r2SCAN predicts that AlZr₃ (Pm3̄n) (remark: the magnetic order is undecided) has a net magnetic moment μ of 0.1 μB per atom. r2SCAN predicts that Be₂Si₂SbAs₃ (Pmma) has a net magnetic moment μ of 0.0 μB per atom. r²SCAN+rVV10 gives Mo₇CrS₁₄ (R3) a net magnetic moment μ of 0.0 μB per atom. r²SCAN+rVV10 gives ZrHf₂O₅Se (P2₁/c) a net magnetic moment μ of 0.0 μB per atom. r2SCAN predicts that HfSn4O6 (P-421c) has a net magnetic moment μ of 0.0 μB per atom. r2SCAN gives Ti₄BaN₄ (P4̄2m) a net magnetic moment μ of 0.0 μB per atom. HSE06 gives Mn₃As₂O₈ (P4₃32) a net magnetic moment μ of 0.0 μB per atom. r²SCAN+rVV10 gives Bi₄Zn₃RhHf₁₀Cs (P4mm) a net magnetic moment μ of 0.0 μB per atom. r2SCAN predicts that Sr3Ca3CuNi4O15 (R3) (remark: the magnetic order is undecided) has a net magnetic moment μ of 0.0 μB per atom. r2SCAN gives Pb2YSbO6 (C2/c) a net magnetic moment μ of 0.0 μB per atom. r²SCAN+rVV10 predicts that InSb₂Se₃S₃ (Cm) has a net magnetic moment μ of 0.0 μB per atom. r²SCAN+rVV10 predicts that Cd3Be12PoTe14 (Imm2) has a net magnetic moment μ of 0.0 μB per atom. PBEsol predicts that Nb₆Zr₂₀CaN₂₇ (Fm3̄m) has a net magnetic moment μ of 0.0 μB per atom. r2SCAN predicts that AlLiGe₂P₄ (Pc) has a net magnetic moment μ of 0.0 μB per atom. HSEsol predicts that LiCuCdSiSe4 (I-4) has a net magnetic moment μ of 0.0 μB per atom. r²SCAN+rVV10 predicts that Zn₃HgS₄ (I4̄2m) has a net magnetic moment μ of 0.0 μB per atom.